{"compound": "CoF6MgSn(11-20) surface", "space_group": "P312", "system": "8.0 Å slab", "method": "r2SCAN", "largest spin moment on one atom [μB]": 2.677}
{"compound": "AlCa6FeO2", "space_group": "Fm-3m", "method": "PET-OMat-S (machine-learned potential)", "shear modulus (Hill average) [GPa]": 33.83, "Young's modulus (Hill average) [GPa]": 81.46, "highest zone-centre vibration of the computed cell [cm⁻¹]": 330.3, "energy of mixing from Ca3AlO and Ca3FeO in the Pm-3m structure [meV/atom]": 5.746, "Poisson's ratio (Hill average)": 0.204, "longitudinal speed of sound in a polycrystal [km/s]": 5.945}
{"compound": "InPd2Pu2(100) surface", "space_group": "P4/mbm", "system": "11.1 Å slab", "method": "PBEsol", "remark": "not the ground state", "net moment [μB/atom]": 2.2}
{"compound": "Mg3Sr4(101) surface", "space_group": "I4/mmm", "system": "8.1 Å slab", "method": "HSE06", "work function [eV]": 2.6}
{"compound": "CTi2", "space_group": "P-3m1", "method": "PBEsol", "energy of formation [eV/atom]": -0.7}
{"compound": "Mn3RhTi4", "space_group": "Pmmm", "method": "PBEsol", "density of states within about 0.4 eV of the Fermi level [states/eV per atom]": 0.859, "spin polarisation near the Fermi level [%]": -23.63, "largest spin moment on one atom [μB]": 0.513}
{"compound": "Ni2VZn", "space_group": "P4/mmm", "method": "PET-OMat-S (machine-learned potential)", "bulk modulus [GPa]": 168}
{"compound": "O2Si(001) surface", "space_group": "P21/c", "system": "12.3 Å slab", "method": "non-SCC DFTB (tight binding)", "surface energy [J/m2]": 0.8, "experimental value": "O2Si (phase not stated): mean surface energy 0.307 J/m² (silica)"}
{"compound": "FeAs", "system": "(001) film, about 9 Å thick, with P for the outermost As", "method": "r2SCAN", "computed band gap [eV]": 0.0}
{"compound": "Pd6MgIn", "space_group": "Cmmm", "method": "PBEsol", "energy of formation [eV/atom]": -0.5}
{"compound": "CuAu-ordered AlCuSe2", "method": "HSE06+D3(BJ)", "computed widest gap near the Fermi level [eV]": 2.145, "computed gap between filled and empty levels [eV]": 2.145, "experimental value": "AlCuSe2 (I-42d): band gap 2.7 eV"}
{"compound": "Bi4Ti(100) surface", "space_group": "P4/mcc", "system": "13.9 Å slab", "method": "r2SCAN", "remark": "doubtful: it includes the strain energy of another functional's geometry", "surface energy [J/m2]": 0.2}
{"compound": "Ge2NSc2Y2", "space_group": "I4/mmm", "system": "neutral point defect Y_Sc, vs. pure elements, 35 atoms/cell", "method": "WC", "remark": "doubtful: it includes the strain energy of another functional's geometry", "defect formation energy [eV]": 0.8}
{"compound": "O4SrW", "space_group": "C2/c", "method": "AM05", "computed widest gap near the Fermi level [eV]": 4.485, "computed gap between filled and empty levels [eV]": 4.485}
{"compound": "ordered Cs0.8K0.2H", "system": "(11-20)-oriented film, thickness: approx. 9 Å, indexing: ordered cell", "method": "PBEsol", "lattice constant a [Å]": 7.486, "lattice constant b [Å]": 17.98, "height between the outermost atoms [Å]": 6.671}
{"compound": "InTe", "space_group": "R-3m", "system": "2D sheet, layer count 2", "method": "vdW-DF2", "hole mass (harmonic mean over directions) [m_e]": 1.125}
{"compound": "ordered Cd0.125Zn0.875Te", "space_group": "Cm", "system": "point defect In_Zn (site 6 of 7), 1 of 21 replaced", "method": "r2SCAN", "lattice constant a [Å]": 7.599, "lattice constant b [Å]": 4.387, "lattice constant c [Å]": 28.78, "mean distance from the doped site to its 4 nearest neighbours [Å]": 2.898, "change in volume per atom [%]": 1.753}
{"compound": "K2LaO6Ru", "space_group": "Fm-3m", "system": "neutral point defect V_K, vs. pure elements, 30 atoms/cell", "method": "MS-PBEl", "remark": "doubtful: it includes the strain energy of another functional's geometry", "defect formation energy [eV]": 3.5}
{"compound": "RhCo2Ni", "space_group": "P4mm", "system": "(110) surface, 3.6 Å film", "method": "PBEsol", "work function [eV]": 4.9}
{"compound": "AuCu2SbS4", "space_group": "Fmm2", "method": "r2SCAN", "volume [Å³/atom]": 21}
{"compound": "stannite-type Cu2S4SnZn", "system": "point defect Pb_Zn, 1 of 4 replaced", "method": "r2SCAN", "substitution energy [eV]": 1.9}
{"compound": "Ga3Ni4SiY2", "space_group": "P-4m2", "system": "neutral point defect V_Ga (5-fold site), 30-atom supercell", "method": "SOGGA", "density of states within about 0.4 eV of the Fermi level [states/eV per atom]": 0.666}
{"compound": "O4PtSn(010) surface", "space_group": "Cmmm", "system": "9.9 Å slab", "method": "r2SCAN", "surface energy [J/m2]": 1.3}
{"compound": "Ca2MnO16Re3", "space_group": "Cm", "method": "PET-OMAD-S+D3(BJ) (machine-learned potential)", "volume [Å³/atom]": 15}